Computed values

* amorphous SiCN:H dielectric whose H atomic fraction is 39% (represented by Si36N22C28H54), reaction Si-C + HF → Si-F + H-C of one molecule with one Si-C bond, at one 1.92 Å bond picked for a low transition state, with the attacked Si bonded to 2 N and 2 C, and the leaving C to 1 H and 3 Si at angles of 93°, 102° and 146° to the bond, before the molecule comes: r²SCAN+rVV10 (remark: the glass is a bond-switching model) QTAIM charge of the attacked Si center 2.87 e, Bader charge on the leaving C atom -2.11 e
* OSG (SiCOH) with two methyl groups per three Si atoms (modeled as Si27C18O45H54), reaction Si-O + H2 → Si-H + H-O of one molecule with one Si-O bond, at one 1.64 Å bond picked for a low transition state, with the attacked Si bonded to 3 O and 1 C, and the leaving O to 2 Si at an angle of 127° to the bond, with the molecule beside it, before it reacts: r²SCAN+rVV10 (remark: the glass is a bond-switching model) QTAIM charge of the attacked Si center 3.14 e, Bader charge on the leaving O atom -1.64 e, q_Bader(attacking H of the molecule) -0.01 e, Bader effective charge of the H atom that undergoes transfer 0.01 e
* amorphous silicon nitride with excess silicon and 13 at.% incorporated H (SiN:H, simulated as Si52N56H16), reaction Si-Si + H2O → Si-OH + H-Si of one molecule with one Si-Si bond, at one 2.5 Å bond picked as typical, with the attacked Si bonded to 3 N and 1 Si, and the leaving Si to 3 N and 1 Si at angles of 81°, 109° and 133° to the bond, before the molecule comes: r²SCAN+rVV10 (remark: the glass is a bond-switching model) QTAIM charge of the attacked Si center 2.14 e, Bader charge on the leaving Si atom 2.38 e
* amorphous Si40C44H60 (SiC:H, [H] = 42 at.%), reaction Si-CH3 + H2 → Si-H + CH4 of one molecule with one Si-CH3 bond, at one 1.88 Å bond picked for a low transition state and for a low product, with the attacked Si bonded to 2 C and 2 Si, and the leaving C to 3 H and 1 Si at angles of 108°, 109° and 114° to the bond, before the molecule comes: r²SCAN+rVV10 (remark: the glass is a bond-switching model) QTAIM charge of the attacked Si center 1.65 e, Bader charge on the leaving C atom -0.69 e
* BPSG (Si28B6P4O75 model, Si:B:P = 14:3:2), reaction Si-O + H2 → Si-H + H-O of one molecule with one Si-O bond, at one 1.62 Å bond picked as typical, with the attacked Si bonded to 4 O, and the leaving O to 2 Si at an angle of 143° to the bond, in the product: r²SCAN+rVV10 (remark: the glass is a bond-switching model) QTAIM charge of the attacked Si center 3.13 e, Bader charge on the leaving O atom -1.48 e, q_Bader(attacking H of the molecule) -0.66 e, Bader effective charge of the H atom that undergoes transfer 0.67 e
* a-SiO2, reaction Si-O + HF → Si-F + H-O of one molecule with one Si-O bond, at one 1.63 Å bond picked as typical, with the attacked Si bonded to 4 O, and the leaving O to 2 Si at an angle of 126° to the bond, before the molecule comes: r²SCAN+rVV10 (remark: a learned potential made the glass) QTAIM charge of the attacked Si center 3.26 e, Bader charge on the leaving O atom -1.63 e
* amorphous SiO2 with one OH group to six Si (modelled as Si36O75H6), reaction Si-OH + NH3 → Si-NH2 + H2O of one molecule with one Si-OH bond, at one 1.61 Å bond picked as typical, with the attacked Si bonded to 4 O, and the leaving O to 1 H and 1 Si at an angle of 125° to the bond, in the product: r²SCAN+rVV10 (remark: the glass is a bond-switching model) QTAIM charge of the attacked Si center 3.24 e, partial charge (Bader) on the molecule's N -1.65 e
* H-free amorphous silicon oxycarbide with 9 at.% C (Si42C10O64 model), reaction Si-C + H2 → Si-H + H-C of one molecule with one Si-C bond, at one 2.05 Å bond picked for a low transition state, with the attacked Si bonded to 2 O and 2 C, and the leaving C to 4 Si at angles of 100°, 101° and 113° to the bond, in the product: r²SCAN+rVV10 (remark: the glass is a bond-switching model) QTAIM charge of the attacked Si center 2.99 e, Bader charge on the leaving C atom -2.13 e, q_Bader(attacking H of the molecule) -0.65 e, Bader effective charge of the H atom that undergoes transfer 0.05 e
* organosilicate glass (SiCOH) with one methyl group to each Si (modelled as Si22C22O33H66), reaction Si-CH3 + NH3 → Si-NH2 + CH4 of one molecule with one Si-CH3 bond, at one 1.84 Å bond picked as typical, with the attacked Si bonded to 3 O and 1 C, and the leaving C to 3 H and 1 Si at angles of 109°, 111° and 113° to the bond, in the product: r²SCAN+rVV10 (remark: the glass is a bond-switching model) QTAIM charge of the attacked Si center 3.22 e, partial charge (Bader) on the molecule's N -1.62 e
* fluorosilicate glass (SiOF) with 7% F (modelled as Si36F8O68), reaction Si-F + H2 → Si-H + HF of one molecule with one Si-F bond, at one 1.58 Å bond picked for a low product, with the attacked Si bonded to 1 F and 3 O, and the leaving F to 1 Si, with the molecule beside it, before it reacts: r²SCAN+rVV10 (remark: the glass is a bond-switching model) QTAIM charge of the attacked Si center 3.28 e, Bader charge on the leaving F atom -0.85 e, q_Bader(attacking H of the molecule) 0.00 e, Bader effective charge of the H atom that undergoes transfer 0.00 e
* CH2-bridged OSG (SiCOH) with CH2 at 25% of the bridging sites (modeled as Si32C16O48H32), reaction Si-O + HCl → Si-Cl + H-O of one molecule with one Si-O bond, at one 1.62 Å bond picked as typical, with the attacked Si bonded to 4 O, and the leaving O to 2 Si at an angle of 144° to the bond, before the molecule comes: r²SCAN+rVV10 (remark: the glass is a bond-switching model) QTAIM charge of the attacked Si center 3.27 e, Bader charge on the leaving O atom -1.64 e